Computed values

YTi6Ge4 (R-3m) by r2SCAN => bulk modulus 115 GPa
Ta2CrRu5B2 (No. 127) by r2SCAN => bulk modulus 285 GPa